Formula; Symmetry; Functional; Volume per atom [A^3/atom]
strontium silver fluoride (SrAg3F6); Cmmm; r2SCAN; 17